1. In-Ga-O in the amorphous phase (In:Ga at. ratio 2:1), In atom (bonded to 6 O; 3.85 Å from the defect) at an O vacancy with one H 2.6 Å away (charge -1; as H on metal; the missing O was bonded to 3 In and 1 Ga; the metals nearest to the vacant site are In at 1.7 Å, Ga at 2.2 Å, In at 2.2 Å, Ga at 2.5 Å and Ga at 3.5 Å): r2SCAN (remark: not checked against measurements; a learned potential made the glass; metals trap two of the electrons, and in HSE06 such forms are almost never as stable as charge +1; without the cell's charged background, about 0.2 eV higher per unit of positive charge; with the core hole its sign may differ) In 1s XPS binding energy shift (initial-state approximation) referenced to the mean of all In sites in the defect-free film -0.13 eV, change in the atom's initial-state In 1s binding energy on introducing the defect -0.10 eV
2. monoclinic HfO2 (P21/c), Ni on Hf's site, charge -2, 2 unpaired electrons, no free-carrier scattering, 1e20 defects/cm³: HSE06 (partly with r2SCAN force constants) + T-matrix and Boltzmann transport (remark: the same calculation in r2SCAN missed its lab check on dopants that give free carriers; leaves out scattering by the defect's spin or reorientation; the host's anharmonic force constants fit less well than usual) average phonon-defect scattering rate at 1.5 THz due to the mass difference only 0.47 ns⁻¹, average phonon-defect scattering rate at 2 THz due to the mass difference only 1.5 ns⁻¹, average phonon-defect scattering rate at 3 THz due to the mass difference only 9.5 ns⁻¹, average phonon-defect scattering rate at 4 THz due to the mass difference only 33 ns⁻¹, average phonon-defect scattering rate at 6 THz due to the mass difference only 46 ns⁻¹, average phonon-defect scattering rate at 8 THz due to the mass difference only 33 ns⁻¹
3. V2N (P-31m), interstitial C, another low site, C takes a site of N and pushes that atom out, C next to 6 V, host N displaced off the lattice sites, 0.02 Å from the nearest ideal N site: PBEsol on rescaled r2SCAN geometries (remark: not checked against measurements; the lowest interstitial has a host atom off its site, which may take a high barrier to reach) E − E_ref (no ZPE, ref. = most stable site in r2SCAN, with C adjacent to 6 V + 1 N and host N moved off-lattice) 0.20 eV
4. reaction Hf(N(CH3)2)3(NH3)* → Hf(N(CH3)2)2(NH3)* + N(CH3)2* on Hf/N-terminated HfN(100): harmonic transition-state theory on RPBE//rev-vdW-DF2 log10 k_fwd (s⁻¹) at 200 °C 8.9, log10 k_fwd (s⁻¹) at 300 °C 9.8, log10 k_fwd (s⁻¹) at 400 °C 10.5, lg(k_rev/s⁻¹) at 300 °C, site-normalised, unit coverages -0.3
5. aqueous cleavage of the Si-Si bond of SiH(OSiH3)(SiH3)-SiH3 (a cluster model of silicon's native oxide) by water (helped by NH3), associative pathway, 3 additional explicit waters, etchant concentration 1 mol/L: ωB97M-V/SMD//B3LYP-D4 (remark: this method missed its lab check) maximum Gibbs energy rise from the reactants or any minimum to a later transition state at 25 °C 51.9 kJ/mol, log10(k_Eyring/s⁻¹) per bond at 25 °C with 1 mol/L etchant 3.7, log k2 (Eyring, per bond, k2 in M⁻¹ s⁻¹, 25 °C, infinite dilution) 3.7
6. reaction Co(acac)3* → Co(CH3C(O)CHC(CH2)O)(acac)2* + H* on Co/Si-terminated CoSi(100) precovered with 1.9 N(CH3)2 per nm², 1.56 nm² cell, acac: acetylacetonate: harmonic transition-state theory on optB88-vdW//rev-vdW-DF2 (remark: the same calculation in rev-vdW-DF2 missed its lab check on clean surfaces' barriers; may be too fast, as any rise to the separated fragments isn't counted) log10 k_fwd (s⁻¹) at 200 °C 8.1, log10 k_fwd (s⁻¹) at 300 °C 9.0, log10 k_fwd (s⁻¹) at 400 °C 9.6
7. Si₂Ge≡Ge• centre near the SiO₂/relaxed Si₀.₅Ge₀.₅(001) interface, 1.4 Å into the Si0.5Ge0.5 from interface 1, total charge 0, reaction: Ge-F + H2O → Ge-OH + HF: HSE06 + transition-state theory with a kT/h prefactor (remark: one path at one site in one model; not checked against measurements) log10 of the forward rate constant (s⁻¹) from the ZPE-corrected barrier at 125 °C -0.1, log10 of the forward rate constant (s⁻¹) from the ZPE-corrected barrier at 400 °C 5.4, common logarithm of the zero-point-corrected back-reaction rate in s⁻¹ at 125 °C 1.8, common logarithm of the zero-point-corrected back-reaction rate in s⁻¹ at 400 °C 6.5
8. In-Ga-O in the amorphous phase (In:Ga at. ratio 1:2), In atom (bonded to 5 O at 2.07 to 2.25 Å), no defects, quench #7: r2SCAN with semicore states (remark: such values missed their lab check, which had only other elements; a learned potential made the glass) nuclear quadrupole interaction constant C_Q(¹¹⁵In) -133 MHz
9. 4H-SiC (P6₃mc), Sc-for-Si substitution, 4H polytype, charge 0, spin 1/2, on the quasi-cubic site of Si, about Cs symmetry, nucleus: Sc with 4 C at 2.10 to 2.16 Å, part of the defect, 2.16 Å from the atom with the most spin: r2SCAN on HSE06 geometries (remark: transition-metal guests' couplings missed their lab check) Fermi contact hyperfine coupling of ⁴⁵Sc 27.5 MHz, anisotropic hyperfine constant b of ⁴⁵Sc (A∥ = a + 2b) 29.2 MHz
10. zinc-blende BAs, Au in an interstitial position, lowest-energy state along the hop path: r2SCAN (remark: not checked against measurements) relaxation volume in charge state +1 with the Fermi level at the valence band maximum 27.7 Å³, relaxation volume ΔV_rel of the +1 charge state, Fermi energy at the conduction band edge 26.5 Å³
11. bond scission in MoI₃* yielding MoI₂* + I* on hexagonal MoSi₂(10-11) terminated by Si atoms: RPBE//rev-vdW-DF2 (remark: the surface itself rearranges; no saddle, as the path falls straight to the products) forward barrier on the proposed reaction coordinate, measured from the adsorbed reactant 0.00 eV
12. HCOOH* dissociation into COOH* + H* on the Mo(321) surface at an acac coverage of 1.8 nm⁻², 1.67 nm² cell, acac: acetylacetonate: optB88-vdW//rev-vdW-DF2 (remark: the same calculation in rev-vdW-DF2 missed its lab check on clean surfaces' barriers; the layer has a lower arrangement that the search missed) activation energy (Ea) relative to the adsorbed reactant state 0.29 eV, reverse barrier referenced to the products adsorbed separately 0.92 eV